DFT results

r²SCAN+rVV10 gives the reaction O-[C3H9Si]* + InMe3 → O-InMe2* + [C3H9Si]Me (InMe3 = trimethylindium) at a full inhibitor layer of (dimethylamino)trimethylsilane (bound by SiMe3(NMe2) + H* → SiC3H9* + C2H7N; 2.7 per nm²), less one molecule per cell, on amorphous Al2O3 with 7.2 OH/nm² (1.11 nm² cell) (remark: not checked against measurements; one patch of a glass that a learned potential made; the slab has a lower form) a transition-state energy (relative to the separated reactants) of 2.09 eV, an activation barrier (from the adsorbed state) of 3.41 eV, a reaction energy (from the separated reactants to the adsorbed products) of -0.42 eV and a reaction energy (from the separated reactants to the separated products) of 0.15 eV.
rev-vdW-DF2//r²SCAN+rVV10 gives the reaction Hf(NMe2)4 → C8H23HfN4* + H* (by C-H scission; Hf(NMe2)4 = tetrakis(dimethylamido)hafnium) at a full inhibitor layer of (dimethylamino)trimethylsilane (bound by SiMe3(NMe2) → SiC5H14N* + ½ H2; 2.2 per nm²), less one molecule per cell, on clean (10-10) surface of ruthenium (0.92 nm² cell) (remark: not checked against measurements; its electronic state is in doubt; r2SCAN+rVV10's magnetism here may be an artefact) a transition-state energy (relative to the separated reactants) of -0.65 eV, a shift of the transition-state energy by the inhibitor (inhibited less uninhibited surface, each at its best site) of 3.20 eV and a reaction energy (from the separated reactants to the adsorbed products) of -1.50 eV.
r²SCAN+rVV10 predicts that the reaction [C4H10Si]H* + Ru(EtCp)2 → [C4H10Si]Ru(EtCp)* + EtCpH (Ru(EtCp)2 = bis(ethylcyclopentadienyl)ruthenium) at a full inhibitor layer of butylsilane (bound by SiH3(nBu) → SiC4H11* + ½ H2; 6.1 per nm²), less one molecule per cell, on clean (111) surface of copper (1.48 nm² cell) (remark: not checked against measurements; from a constrained structure, not a true saddle; its electronic state is in doubt) has a transition-state energy (relative to the separated reactants) of 5.39 eV and an activation barrier (from the adsorbed state) of 6.23 eV.
rev-vdW-DF2//r²SCAN+rVV10 predicts that the reaction MoCl5 → MoCl4* + Cl* at a full inhibitor layer of octylphosphonic acid (bound by OctPO3H2 → PC8H18O3* + ½ H2; 5.4 per nm²), less one molecule per cell, on clean (110) surface of tungsten (1.48 nm² cell) (remark: not checked against measurements; an inhibitor lifts off the surface, over an unknown barrier; from a constrained structure, not a true saddle; includes a rearrangement of the surface; other bonds change too; the inhibitors move aside, over an unknown barrier; the reference layer relaxed to a lower form; the top may be a constrained point on the way into the layer; the top may be too high) has a transition-state energy (relative to the separated reactants) of -0.04 eV and a shift of the transition-state energy by the inhibitor (inhibited less uninhibited surface, each at its best site) of 6.10 eV.
optB88-vdW//r²SCAN+rVV10 predicts that the reaction MoCl5 → MoCl4* + Cl* at a full inhibitor layer of acetylacetone (enol) (bound by Hacac + OH* → C5H7O2* + H2O; 3.3 per nm²) on amorphous HfO2 with 6.7 OH/nm² (1.19 nm² cell) (remark: not checked against measurements; one patch of a glass that a learned potential made; the top may be a constrained point on the way into the layer; the top of the way in, as none of the reaction's own was located) has a transition-state energy (relative to the separated reactants) of 1.22 eV and a shift of the transition-state energy by the inhibitor (inhibited less uninhibited surface, each at its best site) of 3.58 eV.
HSE06-D3(BJ)//r²SCAN+rVV10 predicts that the reaction [C2H3O2]* + MoCl5 → Cl* + [C2H3O2]MoCl4 at a full inhibitor layer of acetic acid (bound by AcOH + OH* → C2H3O2* + H2O; 3.4 per nm²) on amorphous WO3, OH coverage 4.1 nm⁻² (native WOx model) (1.46 nm² cell) (remark: not checked against measurements; from a constrained structure, not a true saddle; one patch of a glass that a learned potential made) has a transition-state energy (relative to the separated reactants) of 0.68 eV and an activation barrier (from the adsorbed state) of 1.99 eV.
rev-vdW-DF2//r²SCAN+rVV10 predicts that the reaction [C6H6N]* + Ru(acac)2(CO)2 → [C6H6N]Ru(acac)2(CO)* + CO (Ru(acac)2(CO)2 = bis(acetylacetonato)dicarbonylruthenium) at a full inhibitor layer of aniline (bound by aniline → C6H6N* + ½ H2; 4.5 per nm²) on clean (100) surface of TiN (1.78 nm² cell) (remark: not checked against measurements; from a constrained structure, not a true saddle) has a transition-state energy (relative to the separated reactants) of 5.87 eV and an activation barrier (from the adsorbed state) of 6.40 eV.
HSE06-D3(BJ)//r²SCAN+rVV10 predicts that the reaction O-H* + Ru(tmm)(CO)3 → O-Ru(CO)3(tmm·H)* (Ru(tmm)(CO)3 = tricarbonyl(trimethylenemethane)ruthenium) at a full inhibitor layer of phenol (bound by phenol + OH* → C6H5O* + H2O; 4.1 per nm²), less one molecule per cell, on amorphous SiO2 with 4.1 OH per nm² (1.45 nm² cell) (remark: not checked against measurements; from a constrained structure, not a true saddle; one patch of a glass that a learned potential made; the slab has a lower form) has a transition-state energy (relative to the separated reactants) of 1.46 eV, an activation barrier (from the adsorbed state) of 2.13 eV and a shift of the transition-state energy by the inhibitor (inhibited less uninhibited surface, each at its best site) of 1.34 eV.
r²SCAN+rVV10 predicts that the reaction RuCp2 → C10H9Ru* + H* (by C-H scission; RuCp2 = bis(cyclopentadienyl)ruthenium) on unpassivated (010)-oriented NiSi (Pnma axes, with b the smallest lattice constant) (1.13 nm² cell) (remark: this method missed its lab check on barriers; a higher saddle may lie on the way; crowded by its periodic images; the slab has a lower form) has a transition-state energy (relative to the separated reactants) of -0.79 eV.
rev-vdW-DF2//r²SCAN+rVV10 gives the reaction Ru(tmm)(CO)3 → Ru(tmm)(CO)2* + CO* (Ru(tmm)(CO)3 = tricarbonyl(trimethylenemethane)ruthenium) at a full inhibitor layer of butylphosphonic acid (bound by BuPO3H2 → PC4H10O3* + ½ H2; 4.8 per nm²) on bare Pt(111) (1.67 nm² cell) (remark: not checked against measurements; from a constrained structure, not a true saddle; the inhibitors move aside, over an unknown barrier) a transition-state energy (relative to the separated reactants) of 3.18 eV, an activation barrier (from the adsorbed state) of 3.48 eV and a shift of the transition-state energy by the inhibitor (inhibited less uninhibited surface, each at its best site) of 6.18 eV.
optB88-vdW//r²SCAN+rVV10 predicts that the reaction MoO2Cl2 → MoO2Cl* + Cl* at a full inhibitor layer of aniline (bound by aniline + OH* → C6H6N* + H2O; 3.3 per nm²) on hydroxylated h-La2O3(0001) with 10.0 OH nm⁻² (1.20 nm² cell) (remark: not checked against measurements; from a constrained structure, not a true saddle; the constraint may raise the top; the slab has a lower form; the surface has many forms, and lower ones may exist) has a transition-state energy (relative to the separated reactants) of 0.12 eV, an activation barrier (from the adsorbed state) of 1.00 eV and a shift of the transition-state energy by the inhibitor (inhibited less uninhibited surface, each at its best site) of 2.95 eV.
rev-vdW-DF2//r²SCAN+rVV10 gives the reaction MoCl5 → MoCl4* + Cl* at a full inhibitor layer of aniline (bound by aniline + OH* → C6H6N* + H2O; 4.9 per nm²), less one molecule per cell, on hydroxylated wurtzite ZnO(0001) (5.6 bridging OH/nm²) (1.44 nm² cell) (remark: not checked against measurements; the inhibitors move aside, over an unknown barrier; the polar slab has an unscreened field; the top may be a constrained point on the way into the layer; the top of the way in, as none of the reaction's own was located) a transition-state energy (relative to the separated reactants) of -0.19 eV and a shift of the transition-state energy by the inhibitor (inhibited less uninhibited surface, each at its best site) of 3.58 eV.
rev-vdW-DF2//r²SCAN+rVV10 gives the reaction [C2H5O]* + MoCl5 → Cl* + [C2H5O]MoCl4* at a full inhibitor layer of ethanol (bound by EtOH → C2H5O* + ½ H2; 5.4 per nm²), less one molecule per cell, on clean (0001) surface of cobalt (1.47 nm² cell) (remark: not checked against measurements; from a constrained structure, not a true saddle; its electronic state is in doubt; the reference layer relaxed to a lower form) a transition-state energy (relative to the separated reactants) of -1.79 eV and an activation barrier (from the adsorbed state) of 1.18 eV.
optB88-vdW//r²SCAN+rVV10 predicts that the reaction O-[C6H11]* + Ru(EtCp)2 → O-Ru(EtCp)* + [C6H11]EtCp* (Ru(EtCp)2 = bis(ethylcyclopentadienyl)ruthenium) at a full inhibitor layer of 3-hexyne (bound by hexyne + H* → C6H11*; 2.8 per nm²), less one molecule per cell, on native cobalt oxide, modelled as wurtzite CoO(0001) with 5.7 bridging OH/nm² (1.40 nm² cell) (remark: not checked against measurements; a higher saddle may lie on the way; an unconfirmed saddle; this method nearly closes the oxide's gap) has a transition-state energy (relative to the separated reactants) of 1.96 eV and an activation barrier (from the adsorbed state) of 3.13 eV.
r²SCAN+rVV10 gives the reaction MoF6 → MoF4* + F* + F* at a full inhibitor layer of pyridine (bound by pyridine → C5H4N* + ½ H2; 4.6 per nm²) on clean (110) surface of molybdenum (1.54 nm² cell) (remark: not checked against measurements; the inhibitors move aside, over an unknown barrier; the top may be a constrained point on the way into the layer) a transition-state energy (relative to the separated reactants) of -1.60 eV.
r²SCAN+rVV10 gives the reaction O-H* + MoO2Cl2 → O-MoO2Cl* + HCl at a full inhibitor layer of bis(dimethylamino)dimethylsilane (bound by SiMe2(NMe2)2 + H* → SiC4H12N* + C2H7N; 2.0 per nm²) on amorphous MoO3 with 4.1 OH per nm² (a model of molybdenum's native oxide) (1.46 nm² cell) (remark: not checked against measurements; from a constrained structure, not a true saddle; one patch of a glass that a learned potential made) a transition-state energy (relative to the separated reactants) of -0.08 eV, an activation barrier (from the adsorbed state) of 0.68 eV and a shift of the transition-state energy by the inhibitor (inhibited less uninhibited surface, each at its best site) of -0.11 eV.